First-principles data

Crystal & Space group & Method & Remark & net magnetic moment μ [μB/atom] \\
\hline
LiSr$_{2}$AgH$_{6}$ & P4/mmm & r2SCAN & - & 0.0 \\
BaAu$_{2}$O$_{2}$ & I4$_{1}$/amd & r2SCAN & - & 0.0 \\
KZnSb & P4/nmm & HSE06 & - & 0.0 \\
ScRh2B2 & P31 & r2SCAN & - & 0.0 \\
Rb$_{2}$AlH$_{5}$ & P4/mmm & r2SCAN & - & 0.0 \\
DyRhBi & Pnma & r2SCAN & 4f moments left out & 0.0 \\
LaRhSiH & P4/nmm & r2SCAN & - & 0.0 \\
Ac$_{3}$Pt & P$\bar{3}$m1 & PBEsol & - & 0.0 \\
Mg6Hg3Ga2 & Ibam & r2SCAN & - & 0.0 \\
CsAuBr2Cl & I4/mmm & r²SCAN+rVV10 & - & 0.0 \\
BeGeP$_{2}$ & P$\bar{4}$m2 & r2SCAN & - & 0.0 \\
CaLa2GeCl4 & R-3m & r²SCAN+rVV10 & - & 0.0 \\